Computed values

Calculations on Er2Ni3B6 in Cmmm with DFT (r2SCAN) yield an interband contribution to ε2 at 0.5 eV of 47, an interband contribution to ε2 at 0.75 eV of 36, an interband contribution to ε2 at 1 eV of 34, an interband contribution to ε2 at 1.25 eV of 35, an interband contribution to ε2 at 1.5 eV of 30 and an interband contribution to ε2 at 2 eV of 18. With DFT (r2SCAN), we obtain for NbV2Ga in P4/mmm an interband contribution to ε2 at 3 eV of 24 and an interband contribution to ε2 at 5 eV of 9.7. With DFT (r2SCAN), we obtain for MgRh₂Bi in I4/mmm an interband contribution to ε2 at 0.5 eV of 23, an interband contribution to ε2 at 0.75 eV of 23, an interband contribution to ε2 at 1 eV of 28, an interband contribution to ε2 at 1.25 eV of 29, an interband contribution to ε2 at 1.5 eV of 22 and an interband contribution to ε2 at 2 eV of 22. Calculations on Rh2Ge3 in C2/m with DFT (r2SCAN) yield an interband contribution to ε2 at 0.5 eV of 41, an interband contribution to ε2 at 0.75 eV of 31, an interband contribution to ε2 at 1 eV of 20, an interband contribution to ε2 at 1.25 eV of 17, an interband contribution to ε2 at 1.5 eV of 16 and an interband contribution to ε2 at 2 eV of 22.